Simulation summary

Task: estimate the rev-vdW-DF2//r2SCAN+rVV10 result for the etch step *Y + *OH + HCl(g) + H2O(g) → *Y-Cl + H2O(g) + H2O(g) (HCl turning OH into H2O, with H2O as the proton's relay) on hydroxylated bixbyite Y2O3(111), with 3.1 bridging OH per nm² (lateral cell area of 1.94 nm²) (remark: not checked against measurements).
Answer: total binding energy of the two co-adsorbed molecules before reaction (negative if bound) -0.92 eV, reaction energy at infinite separation of both reactants and products -0.99 eV, reaction energy before product desorption, relative to the separated reactants -2.49 eV and desorption energy of the two gaseous products together 1.50 eV

Task: estimate the PBEsol result for the band of the bend of OH bonded to Si and Zr (mixed with the Si-O stretch of OH bonded to Si; one mode per cell) at the reacting site before the step Zr-O-H* + Hf(NMe2)4 → Zr-O-Hf(NMe2)3* + HNMe2 (earlier: ZrCl4 binds at O-H and loses Cl as HCl, then H2O replaces the grafted group's Cl with OH, releasing HCl (three times)) on alpha-cristobalite SiO2 (101) surface carrying 4.9 × 10¹⁴ single silanols/cm² (lateral cell size 1.6 nm²) (remark: such values missed their lab check in r2SCAN+rVV10).
Answer: harm. freq. 943 cm^-1

Q: What does DD-r2SCAN give for a defect pair of a substitutional S atom and a substitutional Au atom (S_Si–Au_Si) in Si (N↑ − N↓ equivalent to 1 μB at q = 0 and 0 μB at q = -1)?
A: The total mass-weighted distortion ΔQ (0/-1) is 2.16 amu^½ Å and the max. atomic displacement, 0/-1 is 0.11 angstrom.

Task: estimate the optB88-vdW on rev-vdW-DF2 geometries result for an ordered monolayer of the alkyne C12H5F17 (R-C≡CH → RCC* + ½ H2, R = 1H,1H,2H,2H-perfluorodecyl) on unmodified RuAl (110) surface (molecular coverage 2.28 nm⁻², 2 per periodic cell) (remark: this kind of calculation missed its lab check; r2SCAN+rVV10's magnetism here may be an artefact; such changes were mostly too negative; noisy by about 0.05 eV).
Answer: ΔWF upon coating -0.02 eV

Task: estimate the HISS result for interstitial O in the near-interface region of the Al2O3/Al0.25Ga0.75N(0001) system (0.5 Å into the Al0.25Ga0.75N from interface 1, the Ga face, (0001), of Al0.25Ga0.75N against Al2O3, bonded to 1 Al + 3 Ga at charge +2, bonded to 1 Al + 2 Ga at charge -2) (remark: one site in one model; includes a wider rearrangement of the stack; the defect moves or rebonds away from this site; its depth differs with its charge; the same calculation in HSE06 missed its lab check).
Answer: thermodynamic charge-state transition energy (0/-2) from the valence band top of Al0.25Ga0.75N 3.78 eV

Task: estimate the r2SCAN result for an In atom (bonded to 5 O; 2.82 Å from the defect) at interstitial H (charge +1; as a hydroxyl; nearest metals In at 2.6 Å, In at 2.7 Å, In at 2.8 Å, In at 2.9 Å and In at 3.1 Å) in amorphous indium-zinc oxide (5:1 In:Zn) (remark: not checked against measurements; a learned potential made the glass; without the cell's charged background, about 0.2 eV higher per unit of positive charge; with the core hole its sign may differ).
Answer: initial-state In 1s core-level binding energy shift relative to the In average in the defect-free film -0.08 eV and defect-induced initial-state shift in the In 1s binding energy of the same atom 0.11 eV

Task: estimate the ωB97M-V//PBE0-D3(BJ) result for the gas-phase reaction WOF4(NH3) → WOF4 + NH3 (remark: this method missed its lab check).
Answer: ΔG_rxn at 500 K and 1 bar 37 kJ/mol and ΔG_rxn at 700 K and 1 bar 10 kJ/mol

Q: What does PBEsol (partly with r2SCAN force constants) + T-matrix and Boltzmann transport give for As on the Si site (As_Si) in beta-Si3N4 (q = -3, As relaxed off-site to a vacancy–interstitial-like geometry, no electron–phonon scattering, isotropic average) (remark: the same calculation in r2SCAN missed its lab check on dopants that give free carriers; the defect's scattering is probably a little low; this method makes the pure crystal's conductivity far too high)?
A: The lattice heat conductivity for 1 × 10¹⁷ defects per cubic centimetre at 300 K is 162 W m-1 K-1, the phonon thermal conductivity at 300 K and a defect density of 1 × 10¹⁸ cm⁻³ is 155 W m-1 K-1, the lattice thermal conductivity (LTC) with 1 × 10^19 defects/cm^3 at T = 300 K is 115 W m-1 K-1 and the phonon thermal conductivity at 300 K and a defect density of 1 × 10²⁰ cm⁻³ is 48.6 W m-1 K-1.

Q: What does RPBE at r2SCAN's lattice give for a defect pair of O on the P site and Mg on the Ga site (O_P–Mg_Ga) in GaP (defect charge -2, Cs point symmetry)?
A: The average O–Ga bond length (2 bonds of the defect O, 64-site supercell, single k-point) is 1.928 angstrom and the Mg-O bond distance at the defect in the 64-site cell with one k-point is 2.007 angstrom.

Task: estimate the HSE06+D3(BJ) result for the F-decorated V_S near the interface of h-BN on 1L MoS2 (located in the single layer of MoS2, 1.5 Å off interface #1) (remark: one site in one model; shallow levels aren't counted; includes a wider rearrangement of the stack).
Answer: most stable charge state for EF at the valence band maximum of monolayer MoS2 1 e and ground-state defect charge q with εF at the monolayer MoS2 conduction-band minimum -1 e

Task: estimate the PW6B95-D3(BJ)//ωB97X-D3(BJ) (ωB97X-V for some structures) result for the bimolecular gas-phase exchange RuCl4 + Al(C2H5)3 → Ru(C2H5)Cl3 + Al(C2H5)2Cl (remark: not checked against measurements; a ground state's spin is unsure; part of the path wasn't followed, so the barrier may be higher).
Answer: H(TS) − ΣH(isolated reactants) at 298 K for the singlet path -41.3 kJ/mol

Task: estimate the rev-vdW-DF2 result for the elementary step WO2Cl2* → WO2Cl* + Cl* on Si-terminated WSi2(112) (tetragonal phase) at an initial Cl* coverage of 8.0 nm⁻² (simulation cell of 1.24 nm² in the surface plane) (remark: this method missed its lab check on clean surfaces' barriers; the layer has a lower arrangement that the search missed; the saddle has no imaginary mode on a rigid slab; the surface itself rearranges; the layer rearranges into a higher form than its reference, and a lower one may exist; may include a further rebuilding of the surface).
Answer: Ea,app (from the gas-phase reactant) -0.53 eV and TS energy shift, covered minus clean surface, gas-referenced 1.65 eV

Q: What does r2SCAN+rVV10 give for a surface Cu atom (bonded to 9 Cu, and to W of the adsorbate; 0.3 Å below the adsorbate-free surface's top heavy atom) beside the adsorbed product of the step WCl5 → WCl4* + Cl* on bare Cu(100) surface (0.99 nm⁻² coverage) (remark: may be in another magnetic state; the product may have lower forms)?
A: The smallest bond length d(Cu–Cu) is 2.35 angstrom, the upper end of the Cu–Cu bond-length range is 3.24 angstrom and the surface–adsorbate Cu–W bond length is 2.31 angstrom.

Q: What does r2SCAN give for an O atom (bonded to 1 In and 2 Ga; 2.97 Å from the defect) at an O vacancy (charge 0; the missing O was bonded to 1 In and 2 Ga; nearest metals Ga at 1.5 Å, Ga at 1.7 Å, In at 2.2 Å, Ga at 3.5 Å and Ga at 3.6 Å) in amorphous indium-gallium oxide (1:5 In:Ga) (remark: such values missed their lab check; a learned potential made the glass)?
A: The ¹⁷O quadrupolar coupling constant C_Q is 4.97 MHz and the quadrupole asymmetry parameter η is 0.59.

Q: What does rev-vdW-DF2 on r2SCAN+rVV10 geometries give for one Ne atom in non-crystalline MgAl2O4 (at one cell's bottleneck, in a ring of 2 Al, 2 Mg and 4 O atoms, centred 1.86 Å from the nearest atom of the undisturbed glass, closest contact Ne to Al 2.13 Å) (remark: not checked against measurements; a learned potential made the glass)?
A: The activation energy of permeability (peak of the lowest-barrier path across the glass, gas-phase reference) is 2.41 eV and the diffusion barrier (highest point on the lowest-barrier path through the glass, relative to the lowest-energy site) is 2.22 eV.

Task: estimate the HSE06 result for La on Hf's site next to Nb on Hf's site in monoclinic HfO2 (space group P21/c) (charge +1, spin 1/2, about C1 symmetry, nucleus: O with 2 Hf at 2.04 to 2.09 Å, 1 O at 2.09 Å and 1 La at 2.35 Å, 2.09 Å from the atom with the most spin).
Answer: PAW-sphere p spin population of the atom 0.409 electrons

Task: estimate the r2SCAN result for an O atom (bonded to 4 Zn; 2.96 Å from the defect) at an O vacancy holding two H (charge 0; as two H on metals; the missing O was bonded to 2 In and 2 Zn; nearest metals Zn at 1.9 Å, In at 2.2 Å, In at 2.5 Å, Zn at 2.7 Å and Zn at 3.6 Å) in amorphous indium-zinc oxide (1:5 In:Zn) (remark: such values missed their lab check; a learned potential made the glass; the sign means little, as η is near 1).
Answer: ¹⁷O quadrupolar coupling constant C_Q 1.15 MHz and quadrupole asymmetry parameter η 0.90

Q: What does rev-vdW-DF2 on r2SCAN+rVV10 geometries give for the reaction Si-O + HBr → Si-Br + H-O of one molecule with one Si-O bond in non-crystalline MgSiO3 (on average for 3 bonds taken as representative) (remark: the same calculation in r2SCAN+rVV10 missed its lab check on reaction energies; a learned potential made the glass; the search is unsure in glasses with a metal; many such bonds gave no path; at some sites the attacked bond doesn't fully break; at some sites it includes a lasting rearrangement of the glass)?
A: The energy change on reaction, starting from the free gas and the gas-free glass (negative when favoured) is 1.57 eV.

Q: What does RPBE on r2SCAN geometries give for Be in solid solution in TaN (space group P-6m2) (chemical-potential range limited by precipitation of the pure elements or by vacancies forming spontaneously, without other compounds as competing phases) (remark: not checked against measurements)?
A: The equilibrium interstitial diffusion activation energy Q in the Ta-rich limit, measured from its lowest-energy site is 3.92 eV and the equilibrium interstitial diffusion activation energy Q in the N-rich limit, measured from its lowest-energy site is 5.80 eV.

Task: estimate the DD-r2SCAN result for Sc on Si's site next to interstitial C in 4H-SiC (space group P63mc) (on the quasi-cubic site of Si, net spin 0 μB at charge -1 and 1 μB at charge -2) (remark: such values missed their lab check).
Answer: emission linewidth at 0 K for hole capture by the -2 charge state 0.42 eV

Q: What does optB88-vdW on rev-vdW-DF2 geometries give for an ordered monolayer of the phosphonic acid C10H6F17O3P (R-PO(OH)2 → RPO3H* + ½ H2, R = 1H,1H,2H,2H-perfluorodecyl) on clean aluminum (111) surface (molecular coverage 2.42 nm⁻², 1 per periodic cell) (remark: this kind of calculation missed its lab check; such changes were mostly too negative; noisy by about 0.05 eV; a thicker slab binds a little more weakly)?
A: The ΔWF upon coating is -0.04 eV.

Task: estimate the one-shot HSE06 on r2SCAN+rVV10 orbitals and geometries result for a free-standing (101) film of 6 cation layers cut from tetragonal (P42/nmc) ZrO2 (indexed on a 3.6 × 3.6 × 5.2 Å cell, bare, doped with 1 Nb for Zr and 1 N for O per 45 Å² cell, dopants in the outermost cation layer) (remark: not checked against measurements).
Answer: energy of solution of Nb from monoclinic NbON, releasing monoclinic ZrO2 0.296 eV per Nb

Task: estimate the DD-PBE0 on HSE06 geometries result for Zr on La's site in hexagonal La2O3 (space group P-3m1) (charge 0, spin 1/2, about Cs symmetry, nucleus: La with 7 O at 2.37 to 2.78 Å, 3.53 Å from the atom with the most spin, mean of 2 alike) (remark: this charge is never the stable one).
Answer: net spin within the atom's Voronoi cell 0.024 electrons

Q: What does LAK on r2SCAN geometries give for an O atom (bonded to 1 In and 3 Zn at 1.93 to 2.15 Å) in amorphous In-Zn oxide (In:Zn = 1:1) (defect-free, quenched sample 7) (remark: such values missed their lab check; a learned potential made the glass)?
A: The ¹⁷O quadrupolar coupling constant C_Q is -1.94 MHz.

Task: estimate the r2SCAN result for Al diffusion along the coincidence-site-lattice interface between Rh(111) and O-terminated α-quartz SiO2(0001) (13:4 coincidence cell, rotation angle 13.9°, SiO2 strained by -1.5% and -1.5%) (remark: this method missed its lab check; an idealized interface; metastable, as the host can rebuild around the defect).
Answer: Ea along [-101], with any defect formation energy included 2.31 eV, Ea along [1-21], with any defect formation energy included 2.31 eV, change in diffusion activation energy from bulk to boundary (direction of lowest activation energy) -1.15 eV and effective boundary activation energy with segregation, Qgb + E_seg, minus the bulk activation energy (lowest-Q direction) -3.67 eV

Task: estimate the PBEsol on r2SCAN geometries result for Cd diffusion via vacancies in AlOs (space group Pm-3m) (substitutional on the Os site, paired with V_Os) (remark: the same calculation in r2SCAN missed its lab check; an upper bound).
Answer: activation energy of diffusion at a fixed vacancy concentration 2.88 eV

Task: estimate the PBEsol on HSE06 geometries result for an O vacancy with added N (charge -1; 1.8 Å into the amorphous Al2O3 from the interface; nearest its centre are N at 0.0 Å, Al at 1.8 Å and Al at 1.8 Å) in a stack of amorphous Al2O3 on amorphous InGaZnO4 (remark: atoms' shifts narrowly missed their lab check; one small model of the interface).
Answer: defect-induced Al 2p core-level binding-energy shift without final-state effects, for an individual atom 3.4 Å from the defect centre -0.38 eV and defect-induced O 1s core-level binding-energy shift without final-state effects, for an individual atom 3.6 Å from the defect centre -0.63 eV

Q: What does r2SCAN with HSE06 band edges give for an interstitial Ag atom (Ag_i) in zinc-blende BN (remark: a lower state may be missing; not converged with the cell's size; less sure for a partly filled d or f shell; an unsure finite-size correction; the host's gap may be too narrow; the guest may have taken a host atom's site)?
A: The (2+/+) defect level above the top of the valence band is 0.97 eV and the (2+/+) defect level below the bottom of the conduction band is 4.82 eV.

Q: What does ωB97M-V//ωB97X-D3(BJ) give for the gas-phase oxidative addition CuCp + H2O → CuHCp(OH)?
A: The ratio of the Eckart tunneling-corrected to the uncorrected rate constant for the highest TS at 100 °C is 1.4, the ratio of the Eckart tunneling-corrected to the uncorrected rate constant for the highest TS at 200 °C is 1.2, the ratio of the Eckart tunneling-corrected to the uncorrected rate constant for the highest TS at 300 °C is 1.2 and the ratio of the Eckart tunneling-corrected to the uncorrected rate constant for the highest TS at 400 °C is 1.1.

Task: estimate the r2SCAN+rVV10 result for the P21/c monoclinic phase of HfO2 with Al dopants on 9.38% of cation sites and V co-dopants on 9.38% (zero stress, one Hf26Al3V3O64 special quasirandom structure (SQS)).
Answer: average clamped static dielectric constant 19.9, minimum principal value of the static relative permittivity tensor at fixed strain 15.5, intermediate principal low-frequency dielectric constant at constant strain, ionic plus electronic 21.1 and ε_max^S (static, largest principal value) 23.1

Q: What does RPBE+D4 give for the Ti→Ru substitution at the coincident-site-lattice interface of C54 TiSi2(001) and two-layer graphene (one solute per 0.59 nm², 1:4 surface-cell ratio, relative rotation 0.1°, graphene under -2.8% and -3.4% strain, lattice constants a < b < c) (remark: the same calculation in r2SCAN missed its lab check; an idealized interface, with no sites tried inside the graphene; the fracture surfaces are metastable)?
A: The solute-induced change in the work of separation per solute atom in the Rice-Wang model, solute on the TiSi2 side after fracture (negative = embrittling) is -0.20 eV.

Q: What does harmonic transition-state theory on optB88-vdW//rev-vdW-DF2 give for PH2* → PH* + H* on Co/Si-terminated CoSi2(110) (remark: the same calculation in rev-vdW-DF2 missed its lab check on barriers)?
A: The log10(kf/s⁻¹) at 200 °C is 9.9, the log10(kf/s⁻¹) at 300 °C is 10.5, the log10(kf/s⁻¹) at 400 °C is 11.0 and the log10 of the site-normalized backward rate constant in s⁻¹ at unit coverages, 300 °C is 10.3.